Au-Ni-Sn compound AuNi2Sn (space group Amm2, #38) / PW91 / density of states within about 0.2 eV of the Fermi level: 0.734 states/eV per atom
MoTaSe2Te2 (space group P-6m2, #187), +1.2% strain applied along the [1-100] axis / optB88-vdW / density of states within about 0.2 eV of the Fermi level: 0.582 states/eV per atom / energy relative to the unstrained cell: 1.319 meV/atom / uniaxial stress, positive in tension: 1.376 GPa
Hg3CdSeTe3 (space group P4/mmm, #123) / LDA / density of states within about 0.2 eV of the Fermi level: 0.514 states/eV per atom
zirconium tin selenide ZrSnSe4 (space group P2/m, #10), +3% biaxial strain parallel to (100) / r2SCAN (remark: doubtful: the k-mesh, or the interpolation on it, may be too coarse) / density of states within about 0.2 eV of the Fermi level: 0.176 states/eV per atom
HfZrWC (space group P-6m2), -3% uniaxial strain along [0001] / PBE / density of states within about 0.2 eV of the Fermi level: 0.872 states/eV per atom / energy relative to the unstrained cell: 10.93 meV/atom / uniaxial stress, positive in tension: -7.158 GPa
delta2-molybdenum mononitride, ε_biax = +1.5% in the (0001) plane, all other strains zero / LDA (VWN) / density of states within about 0.2 eV of the Fermi level: 0.500 states/eV per atom / mean Fermi velocity: 6.656 10⁵ m/s
CoBC (space group P-6m2, #187) / WC / density of states within about 0.2 eV of the Fermi level: 1.038 states/eV per atom / mean Fermi velocity: 1.902 10⁵ m/s / spin polarisation near the Fermi level: -86.34 % / largest spin moment on one atom: 1.554 μB
PdPt3GeSi3 (space group Pm, #6) / PBE / density of states within about 0.2 eV of the Fermi level: 0.253 states/eV per atom
Ag (space group Fm-3m) / SCC-DFTB (tight binding) / density of states within about 0.2 eV of the Fermi level: 0.338 states/eV per atom / mean Fermi velocity: 11.67 10⁵ m/s
VZn3 (space group Pm-3m), -4.5% biaxial strain in the (001) plane / r2SCAN / density of states within about 0.2 eV of the Fermi level: 0.450 states/eV per atom / mean Fermi velocity: 3.829 10⁵ m/s / energy relative to the unstrained cell: 43.17 meV/atom / mean in-plane stress, positive in tension: -12.61 GPa
ferrite (elemental iron) / PBEsol / density of states within about 0.2 eV of the Fermi level: 0.962 states/eV per atom / mean Fermi velocity: 3.982 10⁵ m/s / spin polarisation near the Fermi level: 46.95 % / largest spin moment on one atom: 2.241 μB / Drude plasma energy (mean over directions): 6.674 eV / resistivity times mean free path, ρλ (mean over directions): 5.425 10⁻¹⁶ Ω m²; vs expt.: ordered moment 2.18 μB (for Fe, net of 3d and 4s parts, neutron diffraction), plasma energy 4.1 eV
InGaTe2 (space group P4/mmm) / SCAN / density of states within about 0.2 eV of the Fermi level: 0.411 states/eV per atom
NbOTe (space group Pmn21, #31), at 10 GPa / PBEsol / density of states within about 0.2 eV of the Fermi level: 0.571 states/eV per atom
elemental rhodium (space group Fm-3m, #225) / PBE / density of states within about 0.2 eV of the Fermi level: 1.404 states/eV per atom / mean Fermi velocity: 5.784 10⁵ m/s
fcc columbium / LDA / density of states within about 0.2 eV of the Fermi level: 1.506 states/eV per atom / mean Fermi velocity: 5.065 10⁵ m/s
tetragonal titanium(II) hydride, -0.8% biaxial strain parallel to (001) / r2SCAN / density of states within about 0.2 eV of the Fermi level: 0.390 states/eV per atom / mean Fermi velocity: 2.456 10⁵ m/s / energy relative to the unstrained cell: 0.759 meV/atom / mean in-plane stress, positive in tension: -1.426 GPa
GaTaCGe (space group P3m1), at 1.5 GPa / PBEsol / density of states within about 0.2 eV of the Fermi level: 0.381 states/eV per atom
rock-salt vanadium(IV) carbide (space group Fm-3m, #225) / r2SCAN / density of states within about 0.2 eV of the Fermi level: 0.542 states/eV per atom / mean Fermi velocity: 4.873 10⁵ m/s
copper antimony disulphide (space group R3m, #160), at 4 GPa / TPSS / density of states within about 0.2 eV of the Fermi level: 0.570 states/eV per atom / mean Fermi velocity: 4.892 10⁵ m/s
nickel gallium arsenide Ni2GaAs (space group Pmc21, #26), +1% biaxial strain parallel to (001) / RPBE / density of states within about 0.2 eV of the Fermi level: 0.362 states/eV per atom
ReZrS3Te (space group P3m1, #156), +1.2% biaxial strain parallel to (0001) / PBE / density of states within about 0.2 eV of the Fermi level: 0.757 states/eV per atom
ZnGa2 (space group P4/mmm) / LDA / density of states within about 0.2 eV of the Fermi level: 0.303 states/eV per atom / mean Fermi velocity: 12.16 10⁵ m/s
niobium(IV) sulfide, sheet, isotropic in-plane strain of +3% / GFN1-xTB (tight binding) / density of states within about 0.2 eV of the Fermi level: 1.333 states/eV per atom / energy relative to the unstrained cell: 10.35 meV/atom / mean in-plane stress, positive in tension: 1.469 N/m
HfPtSSe3 (space group P3m1) / PBE+D3(BJ) / density of states within about 0.2 eV of the Fermi level: 0.106 states/eV per atom